crystal	case	method	remark	result
the gas-phase ion-pair formation e⁻ + MoCpH(CO)2 → MoCpH(CO)⁻ + CO⁺ + e⁻	-	r2SCAN-D4//ωB97X-D3(BJ)	not checked against measurements; a ground state's spin is unsure	thermodynamic threshold energy at 0 K 14.78 eV
cubic boron nitride	N-site H (H_N), charge -2, H relaxed off the site, like an interstitial beside a vacancy, no free-carrier scattering, 1e20 defects/cm³	r2SCAN + T-matrix and Boltzmann transport	this method missed its lab check on dopants that give free carriers; the defect's scattering is probably a little low	κ_L reduction at 300 K 56 %; increase in thermal resistivity at 300 K 1.6 m K/kW